Simulation summary

Q³ α-cristobalite SiO2(101) surface (4.9 SiOH nm⁻²), band of the antisymmetric Si-O stretch of O bonded to two Si (one mode per cell) at the reacting site before the step O-SiMe3* + AlMe3 → O-AlMe2* + SiMe4 (earlier: SiMe3(NMe2) binds at O-H and loses NMe2 as HNMe2), simulation cell of 1.6 nm² / PBEsol (remark: such values missed their lab check in r2SCAN+rVV10) / harmonic vibrational wavenumber ν̃ 1056 cm^-1